First-principles data

According to HSE06, Ag4InGa3Sb4 (space group No. 6) has an atomic volume of 22.2 A^3/atom.